Computed values

CaF6Mn in R-3 by r2SCAN meta-GGA => strongest infrared line 593 cm⁻¹, strength of the strongest infrared line 1321 km/mol per formula unit, strength per volume of all the infrared lines 25.46 km/mol per Å³, share of the strongest infrared line in the strength of all 47 %, highest vibration at Γ, without the longitudinal shift 631 cm⁻¹
NTa2Zr in P4/nmm by G0W0@r2SCAN => lifetime of electrons at 2 eV by G0W0 6.6 fs, inelastic mean free path of electrons at 2 eV by G0W0 3.5 nm, inelastic mean free path of electrons at 5 eV by G0W0 0.7 nm, lifetime of holes at 2 eV by G0W0 3.6 fs, inelastic mean free path of holes at 2 eV by G0W0 1.09 nm
Na2Lu2B2TeO10 in P21/c by an optimally tuned hybrid (PBE-based) => tuned share of exact exchange at short range 27.6 %, spread of the Wannier function that it's tuned on 1.10 Å²
Tl2GeSe3 in P-1 by r2SCAN+rVV10 => density 6.83 g/cm³, energy above competing phases -2 meV/atom, cohesive energy 3.23 eV/atom; vs experiment: density = 6.81 g/cm³ (triclinic, X-ray density)
OSnTi3 in Cmcm by r2SCAN meta-GGA => bulk modulus 146 GPa
Bi3Sr5 in P6_3/mcm by r2SCAN+rVV10 => volume 37.9 Å³/atom
Al2Cu3Sc (10-13) surface in P6_3/mmc by r2SCAN meta-GGA => surface energy 1.65 J/m2
manganese(III) arsenate (MnAsO4) in P2_1/c by r2SCAN+U => lowest optical vibration at Γ 57 cm⁻¹